hydroxylated (101) face of α-cristobalite SiO2 with 4.9 OH nm⁻² present as single silanols, band of the O-H stretch of weakly hydrogen-bonded OH bonded to Si (one mode per cell) at the reacting site before the step Hf-O-H* + SiMe3(NMe2) → Hf-O-SiMe3* + HNMe2 (earlier: HfCl4 binds at O-H and loses Cl as HCl, then H2O replaces the grafted group's Cl with OH, releasing HCl (three times)), in-plane cell area of 1.6 nm² / rev-vdW-DF2 / mean length of the bonds involved in the stretch: 0.981 Å
In substituted at the Ni position in non-crystalline Ni50Zr50, mean value over the sites sampled / PBEsol on r2SCAN geometries (remark: the same calculation in r2SCAN missed its lab check; a learned potential made the glass; only 1 site gave a value; sites were chosen for an easy hop of the host's atom) / vacancy-hop activation energy relative to Ni self-diffusion (migration barrier difference minus binding energy): -0.41 eV
HF at Al-terminated TiAl(110) (γ phase) precovered by 21.2 F per nm², in-plane cell area 1.37 nm² / rev-vdW-DF2 (remark: this method missed its lab check on clean surfaces; the surface itself rearranges; an adsorbed state may be short-lived; the layer has a lower arrangement that the search missed; may include a further rebuilding of the surface; the layer is metastable) / adsorption energy (negative values indicate binding): -0.51 eV
the aqueous cleavage of the Si-N bond of Si(NH2)2(OH)-NH2 (a cluster model of silicon nitride) by HF with H3PO4, 3 further explicit waters, etchant at 1 mol/L, its parts already together, associative path / LC-ωPBE-D3(BJ)/SMD//B3LYP-D4 (remark: this method missed its lab check; the change with temperature is unreliable; ωB97M-V's Si-N barriers are far below those from measured etch rates) / log10 of the Eyring rate constant per bond (s⁻¹) at 80 °C and 1 M preassociated etchant: 6.7 / log10 of the Eyring rate constant per bond (s⁻¹) at 160 °C and 1 M preassociated etchant: 8.0
protolytic elimination of HCl from WCl4F2 + HF to form WCl3F3 in the gas phase / ωB97X-D3(BJ) / entropy change of the reaction at 298 K and 1 bar: 14.4 J/(mol K) / ZPE contribution to the enthalpy of reaction: -3.8 kJ mol⁻¹
sapphire (Al2O3), (F_O + C_Al) complex, charge +1, spin 1/2, about C1 symmetry, nucleus: Al with 6 O at 1.77 to 2.15 Å, 3.12 Å from the atom with the most spin / DD-PBE0 on HSE06 geometries / ²⁷Al quadrupolar coupling constant: 7.67 MHz / atomic spin population (Voronoi partitioning): 0.007 electrons
cubic BAs (F-43m), tantalum interstitial migration, path: the lowest for long-range travel, charge 0 / HSE06 (remark: a rival form or path lies close; not checked against measurements) / migration volume (positive if pressure raises the barrier): 7.7 Å³ / dE_m/dε for in-plane biaxial strain, (001) plane (ε > 0 in tension, min. over orientations): -137 meV/% / maximum ∂E_m/∂ε_biax over orientations, (001) plane, tensile strain positive: -89 meV/% / minimum strain derivative of the migration barrier over orientations, uniaxial stress along [110] (tensile strain positive): -207 meV/% / (∂E_m/∂ε)_max over orientations, uniaxial stress along [110], tension positive: 115 meV/%
gaseous Mg(OH)(OtBu), name: (tert-butoxo)(hydroxo)magnesium / G0W0@ωB97X-D3(BJ)//ωB97X-D3(BJ) (remark: not checked against measurements) / negative of the energy of occupied level 14 relative to vacuum, counted from the highest, degenerate levels grouped: 29.4 eV
the gas-phase dissociative ionization e⁻ + CoCp(C2Me2)(CO) → Co(C2Me2)(CO) + Cp⁺ + 2 e⁻, C2Me2: 2-butyne / PBE0-D3(BJ)//ωB97X-D3(BJ) (remark: not checked against measurements; the double hybrid and the other functionals disagree) / minimum energy thermochemically required for the reaction at 0 K: 11.10 eV
surface reaction AlHI2* → AlI2* + H* on aluminum-terminated D023-ZrAl3(110) / optB88-vdW//rev-vdW-DF2 (remark: this method puts whole depositions too far uphill) / reaction energy at infinite separation of the adsorbed species: 0.17 eV
CdSe (F-43m), in tension along [110], other stresses relaxed / RPBE / true tensile stress at 30% strain: 5.54 GPa / true tensile stress at 32.5% strain: 5.41 GPa
NH2 adsorbed on Mo(321) with an Br precoverage of 6.3 nm⁻², in-plane cell area 1.11 nm² / rev-vdW-DF2 (remark: this method missed its lab check on clean surfaces) / energy of formation from NH3(g) and H2(g): -1.18 eV / change in adsorption energy relative to the clean surface (positive = weaker binding): 0.54 eV